Calculated properties

Al1 K4 Na1 P2 (Ibam, no. 72); r²SCAN; cell volume per atom: 36 Å^3/atom
Ir1 Ni1 O6 Pt1 Rh1 (R3, no. 146); r2SCAN+U; cell volume per atom: 11 Å^3/atom
Au1 In4 Li4 Mg4 Pt3 (P-43m, no. 215); GGA-PBEsol; cell volume per atom: 17 Å^3/atom
BONH2 (P-1); HSE06+D3; cell volume per atom: 8 Å^3/atom
B6 Li1 Si1 Zn1 (Cmce, no. 64); r²SCAN; cell volume per atom: 11 Å^3/atom
Al3 Cu1 Ga2 W2 (P-4m2, no. 115); revTPSS; cell volume per atom: 14 Å^3/atom
In4 S5 (R-3m, no. 166); r²SCAN; cell volume per atom: 23 Å^3/atom
Ga2 Sn1 Te4 (I422, no. 97); r2SCAN+rVV10; cell volume per atom: 31 Å^3/atom
Ba2 Ge1 P2 Sb2 (I2₁2₁2₁, no. 24); r2SCANh; cell volume per atom: 32 Å^3/atom
Mg2 N2 Zn1 (I4/mmm, no. 139); r²SCAN; cell volume per atom: 16 Å^3/atom
Pb3 Sn1 (P6₃/m, no. 176); r2SCAN+rVV10; cell volume per atom: 30 Å^3/atom
Ba3 Pt1 (P-3m1, no. 164); r2SCAN+rVV10; cell volume per atom: 49 Å^3/atom